Simulation summary

Formula	Functional	Remark	d(Hf)_min at the bottom of the step [Å]	Magnitude of the Hirshfeld spin moment at the step's foot [μB]
isolated Mn adatom at the B-type step (triangular microfacet) on Hf(0001)	DFT (PBEsol)	functionals disagree on its spin	2.35	1.60